## HCO(ads) → CH(ads) + O(ads) on NiAl(110) with mixed Al/Ni termination
rev-vdW-DF2 results
remark: not checked against measurements
reaction energy (each species adsorbed separately): -1.03 eV